DFT results

LaNiO6Br in P312, #149, parallel (FM) spin order
functional: PBEsol+SOC
max. atomic spin moment ms: 1.446 μ_B
magnitude of the largest atomic orbital magnetic moment: 0.091 μ_B

Pb2CdSn3S6 in C2/m
functional: GGA-PBEsol
lattice parameter along the a axis: 17.73 angstrom
b: 4.088 angstrom
unit-cell edge length c: 8.168 angstrom
calculated density: 6.209 g/cm³
average nearest-neighbour interatomic distance: 2.741 angstrom
β (conventional cell): 103.6 degrees

ordered LuSc3Sb0.5As3.5 in Imm2, #44, under uniaxial strain of +2% in the [010] direction
functional: SG4
volume per atom: 21.3 Å^3/atom

chalcopyrite ZnSiP2, -0.8% biaxial strain parallel to (001)
functional: TASK
directional harmonic mean hole mass ⟨1/mh*⟩⁻¹: 0.336 mₑ
lab value: unstrained ZnSiP2 (I-42d): hole mass 0.4 m_e

Ta2Ru in C2/m
functional: TM
density of electronic states g(E) within roughly 0.2 eV on either side of the Fermi level: 0.679 states/eV per atom

Hg5STe4 in Imm2
functional: GAM
volume per atom: 37.1 Å^3/atom

LaHg2Al in Fm-3m, #225
functional: GGA-PBEsol
volume per atom: 23.6 Å^3/atom

CuGe2Bi3 in Cc, #9, at a pressure of 1 GPa
functional: GGA-PBEsol
density of electronic states g(E) within roughly 0.4 eV on either side of the Fermi level: 0.224 states/eV per atom